DFT results

compound	space group	case	functional	remark	result
quartz (SiO2)	P3221, #154	K-Ge pair (K_{i}–Ge_{Si}), charge 0, spin 1/2, about C1 symmetry, nucleus: Ge with 4 O at 1.83 to 1.90 Å, part of the defect and with the most spin	r²SCAN on HSE06 geometries	this charge is never the stable one	C_Q(⁷³Ge) -39.8 MHz; spin-up minus spin-down electron count in the atom's Voronoi cell 0.493 electrons
alpha-quartz GeO2	-	Al-Al pair (Al_{Ge}–Al_{Ge}), charge -1, spin 1/2, about C1 symmetry, nucleus: Ge with 4 O at 1.70 to 1.75 Å, 3.66 Å from the atom with the most spin	PBEsol on HSE06 geometries	-	C_Q(⁷³Ge) 23.0 MHz; spin-up minus spin-down electron count in the atom's Voronoi cell 0.000 electrons
cubic Y2O3	-	Ge-Ge pair (Ge_{Y}–Ge_{Y}), charge +1, spin 1/2, on the Y site with 6 O at a mean 2.28 Å and the Y site with 6 O at a mean 2.28 Å, about C1 symmetry, nucleus: Ge with 3 O at 1.82 to 1.89 Å, part of the defect and with the most spin	PBEsol on HSE06 geometries	this charge is never the stable one; the sign means little, as η is near 1	C_Q(⁷³Ge) 14.5 MHz